DFT results

With r2SCAN, we obtain for Sr4Cu2O7 [P21/c] (at 600 K) a lattice contribution to the thermal conductivity parallel to a of 2.4 W m-1 K-1, a b-direction phonon thermal conductivity kph of 1.9 W m-1 K-1 and a LTC along the c-axis of 2.0 W m-1 K-1.
With r2SCAN, we obtain for Ba6Mg7H26 [Immm] (at 300 K) a lattice thermal conductivity (kL) of 3.6 W m-1 K-1, a κ_lat without phonon-isotope scattering of 3.9 W m-1 K-1, a κ_lat (grain size 100 nm) of 2.4 W m-1 K-1, a lattice thermal diffusivity αL of 2.2 mm²/s, a volumetric specific heat at constant volume of 1.63 MJ/(m³ K) and a heat-capacity-weighted anharmonic phonon linewidth as a percentage of frequency of 2.7.
With r²SCAN+U, we obtain for Li2NiW2O8 [P-1] (at 300 K) a lattice contribution to the thermal conductivity parallel to a of 6.0 W m-1 K-1, a b-direction phonon thermal conductivity kph of 5.4 W m-1 K-1 and a LTC along the c-axis of 5.2 W m-1 K-1.
Calculations on alpha-Zr2N2S (at 300 K) with r2SCAN yield a lattice thermal conductivity (kL) of 16 W m-1 K-1, a κ_lat without phonon-isotope scattering of 17 W m-1 K-1, a κ_lat (grain size 100 nm) of 11 W m-1 K-1, a lattice thermal diffusivity αL of 7.2 mm²/s, a volumetric specific heat at constant volume of 2.22 MJ/(m³ K) and a heat-capacity-weighted anharmonic phonon linewidth as a percentage of frequency of 0.93.
Calculations on MgGa2Se4 [I-4] (at 600 K) with r²SCAN+rVV10 yield a lattice thermal conductivity (kL) of 3.1 W m-1 K-1, a κ_lat without phonon-isotope scattering of 3.2 W m-1 K-1, a κ_lat (grain size 100 nm) of 2.1 W m-1 K-1, a lattice thermal diffusivity αL of 1.9 mm²/s, a volumetric specific heat at constant volume of 1.62 MJ/(m³ K) and a heat-capacity-weighted anharmonic phonon linewidth as a percentage of frequency of 1.9.
Calculations on Ca3As2P [P-62m] (at 300 K) with r²SCAN+rVV10 yield a lattice thermal conductivity (kL) of 4.8 W m-1 K-1, a κ_lat without phonon-isotope scattering of 4.8 W m-1 K-1, a κ_lat (grain size 100 nm) of 3.0 W m-1 K-1, a lattice thermal diffusivity αL of 3.1 mm²/s, a volumetric specific heat at constant volume of 1.53 MJ/(m³ K) and a heat-capacity-weighted anharmonic phonon linewidth as a percentage of frequency of 1.2.
Calculations on MgPtO3 [R3c] (at 600 K) with r2SCAN yield a lattice contribution to the thermal conductivity parallel to a of 15 W m-1 K-1, a b-direction phonon thermal conductivity kph of 15 W m-1 K-1 and a LTC along the c-axis of 19 W m-1 K-1.
With r2SCAN, we obtain for Au7P10I [P-31m] (at 600 K) a lattice contribution to the thermal conductivity parallel to a of 1.3 W m-1 K-1, a b-direction phonon thermal conductivity kph of 1.3 W m-1 K-1 and a LTC along the c-axis of 2.0 W m-1 K-1.